DFT results

Ta6ZrHfGe4 (No. 38) by PET-OMat-S (machine-learned potential) => bulk modulus 167 GPa
Bi4Ba5 (No. 64) by SevenNet-0+D3(BJ) (machine-learned potential) => bulk modulus 24 GPa
Ga2BNP2 (No. 8) by SevenNet-l3i5 (machine-learned potential) => bulk modulus 93 GPa
AlMgAsSe (No. 160) by PET-OMat-S (machine-learned potential) => bulk modulus 54 GPa